First-principles data

We ran rev-vdW-DF2 on Ni(CH3)Cl adspecies on the Al termination of NiAl(100) and found that its minimum bond length from adsorbed-species nickel to surface aluminum is 2.37 Å, its shortest bond from adsorbate Ni to surface Ni is 2.73 Å, its minimum bond length from adsorbed-species carbon to surface aluminum is 2.10 Å, its minimum bond length from adsorbed-species chlorine to surface aluminum is 2.28 Å, its length of the Ni–C bond in the adsorbed state is 2.18 Å and its r_max(C–H), adsorbate-internal bonds is 1.12 Å.